First-principles data

Mo2Ta2CN [Imm2, no. 44] by BEEF-vdW => DOS near EF (about ±0.2 eV) 0.459 states/eV per atom
InPtTi [P6_3/mmc, no. 194] by r2SCAN+rVV10 => DOS near EF (about ±0.2 eV) 0.617 states/eV per atom
Cu4Ni2Y [I4/mmm, no. 139] by GGA-PBEsol => DOS near EF (about ±0.2 eV) 0.511 states/eV per atom, Voigt–Reuss–Hill shear modulus 53.78 GPa, Young's modulus (Voigt–Reuss–Hill average) 143.8 GPa, second-order elastic constant C11 202.7 GPa, second-order elastic constant C12 147.3 GPa, second-order elastic constant C13 88.26 GPa
Zn2SrSiAs [I4mm, no. 107] by HSE12s => DOS near EF (about ±0.2 eV) 0.347 states/eV per atom
Heusler SnPd2Lu, +1.5% shear strain between [001] and [110] by GGA-PBEsol => DOS near EF (about ±0.2 eV) 0.435 states/eV per atom, avg. Fermi velocity vF 5.694 10⁵ m/s, direction-averaged Drude plasma frequency 4.753 eV, directionally averaged resistivity–mean free path product 13.69 10⁻¹⁶ Ω m², strain energy per atom 0.577 meV/atom, τ 0.673 GPa
AgBaAs [P-6m2] by optB88-vdW => DOS near EF (about ±0.2 eV) 0.025 states/eV per atom, Voigt–Reuss–Hill shear modulus 30.19 GPa, Young's modulus (Voigt–Reuss–Hill average) 75.90 GPa, second-order elastic constant C11 111.6 GPa, second-order elastic constant C12 43.33 GPa, second-order elastic constant C13 21.26 GPa
MoV3 [Fm-3m, no. 225] by DFT-LDA => DOS near EF (about ±0.2 eV) 1.341 states/eV per atom, avg. Fermi velocity vF 4.367 10⁵ m/s
Rh (rhodium) [P6_3/mmc, no. 194], -2% biaxial strain in the (0001) plane by HSE => DOS near EF (about ±0.2 eV) 1.067 states/eV per atom
Ge4AsP3 [I4mm, no. 107], at 3 GPa by r2SCAN+SOC => DOS near EF (about ±0.2 eV) 0.191 states/eV per atom
Al2ZnV [I-4m2, no. 119] by r²SCAN => DOS near EF (about ±0.2 eV) 0.510 states/eV per atom, avg. Fermi velocity vF 3.633 10⁵ m/s
PdTa2Si2 [Immm, no. 71] by MS1 => DOS near EF (about ±0.2 eV) 0.270 states/eV per atom
Sn2Ag2CaBa [Imm2, no. 44], -1.5% biaxial strain in the (100) plane by HSE => DOS near EF (about ±0.2 eV) 0.220 states/eV per atom, strain energy per atom 3.268 meV/atom, average in-plane stress (σxx + σyy)/2 (tensile > 0) -1.267 GPa
Ni5CuAl4 [P4/mmm] by WC => DOS near EF (about ±0.2 eV) 0.458 states/eV per atom
ZnCd2 [C2/m, no. 12] by r²SCAN => DOS near EF (about ±0.2 eV) 0.299 states/eV per atom
ZnPd5As [P4/mmm, no. 123] by r²SCAN => DOS near EF (about ±0.2 eV) 0.342 states/eV per atom
Ti5Mg [P-6m2, no. 187] by MS-PBEl => DOS near EF (about ±0.2 eV) 0.928 states/eV per atom
Cu3AlS4 [I-42m] by DFT-LDA => DOS near EF (about ±0.2 eV) 0.687 states/eV per atom
ZnMgLi2 [Fm-3m, no. 225] by DFT-LDA => DOS near EF (about ±0.2 eV) 0.343 states/eV per atom, avg. Fermi velocity vF 9.457 10⁵ m/s
CuZr2As4 [P-4m2, no. 115], -1.5% biaxial strain in the (001) plane by GGA-PBEsol => DOS near EF (about ±0.2 eV) 0.250 states/eV per atom, strain energy per atom 4.576 meV/atom, average in-plane stress (σxx + σyy)/2 (tensile > 0) -2.664 GPa
Pt6MoZn [P4/mmm, no. 123], on the lattice of MgMoPt6 by SOGGA => DOS near EF (about ±0.2 eV) 0.665 states/eV per atom
Cu2Ni [I4/mmm, no. 139], on the lattice of PdCu2 by r²SCAN => DOS near EF (about ±0.2 eV) 0.541 states/eV per atom, avg. Fermi velocity vF 4.510 10⁵ m/s, direction-averaged Drude plasma frequency 5.215 eV, basal-plane Drude plasma energy ħω_p 5.051 eV, unscreened plasma frequency along c 5.530 eV, directionally averaged resistivity–mean free path product 9.962 10⁻¹⁶ Ω m²
In4GaP4Bi [Imm2] by GGA-PBEsol => DOS near EF (about ±0.2 eV) 0.081 states/eV per atom
Ta2CO [P4/mmm, no. 123], on the lattice of Zr2CO by r2SCAN+rVV10 => DOS near EF (about ±0.2 eV) 0.541 states/eV per atom, avg. Fermi velocity vF 5.918 10⁵ m/s
Ga2ZnMgSr [I-4m2, no. 119], -0.75% biaxial strain in the (110) plane by rev-vdW-DF2 => DOS near EF (about ±0.2 eV) 0.421 states/eV per atom, strain energy per atom 0.731 meV/atom, average in-plane stress (σxx + σyy)/2 (tensile > 0) -0.717 GPa
TaMo5 [P2/m], +2% uniaxial strain along [100] by r2SCAN-L => DOS near EF (about ±0.2 eV) 0.519 states/eV per atom, strain energy per atom 5.316 meV/atom, axial stress under uniaxial loading (tensile positive) 5.263 GPa
B2 ZnMn [Pm-3m, no. 221] by HISS => DOS near EF (about ±0.2 eV) 0.254 states/eV per atom, spin polarisation near the Fermi level -24.77 %, max. atomic spin moment ms 4.404 μ_B [experiment: Mn0.50Zn0.50 (alloy, β1, CsCl type, Pm-3m): ordered moment 3.4 μB (for Mn, canted, total Mn moment, neutron diffraction)]
Ta2SiGe3 [Cm, no. 8] by HISS+SOC => DOS near EF (about ±0.2 eV) 0.208 states/eV per atom
ScLaSe2 [R-3m, no. 166], on the lattice of YScSe2 by MS-B86bl => DOS near EF (about ±0.2 eV) 0.533 states/eV per atom, avg. Fermi velocity vF 6.181 10⁵ m/s
Pd2YAl [P4/mmm, no. 123], on the lattice of MgYPd2 by HSE => DOS near EF (about ±0.2 eV) 0.369 states/eV per atom, avg. Fermi velocity vF 7.907 10⁵ m/s
Sc2O [P6_3mc, no. 186] by GGA-PBEsol => DOS near EF (about ±0.2 eV) 0.859 states/eV per atom
ReW2TaP4 [C2, no. 5] by HSE => DOS near EF (about ±0.2 eV) 0.321 states/eV per atom
BaLaCu2Sn2 [P-3m1] by PBEsol+SOC => DOS near EF (about ±0.2 eV) 0.451 states/eV per atom